Computed values

r²SCAN+rVV10 gives the reaction HfCl4 → HfCl3* + Cl* at a full inhibitor layer of aniline (bound by aniline → C6H6N* + ½ H2; 3.9 per nm²) on clean Cu(100) (surface cell area 1.01 nm²) (remark: the inhibitors move aside, over an unknown barrier) a net Bader charge of the reacting Cu atom at the TS of 0.11 e, a net Bader charge of the reacting Hf atom at the TS of 2.43 e and a net Bader charge of the reacting Cl atom at the TS of -0.62 e.
r²SCAN+rVV10 predicts that the reaction HfCp(NMe2)3 → Hf(C5H5)(NMe2)2* + NMe2* (with further changes of bonds; HfCp(NMe2)3 = (cyclopentadienyl)tris(dimethylamido)hafnium) on Cu2O(100) slab with 5.6 bridge-bonded OH per nm² (native Cu oxide model) (surface cell area 1.43 nm²) has a net Bader charge of the reacting Cu atom at the TS of 0.53 e, a net Bader charge of the reacting O atom at the TS of -1.27 e, a net Bader charge of the reacting Hf atom at the TS of 2.40 e and a net Bader charge of the reacting N atom at the TS of -1.13 e.